Computed values

Q: What does r²SCAN+rVV10 give for Ca3HfZr2N6 (C2/m)?
A: The calculated lowest direct bandgap is 1.113 eV.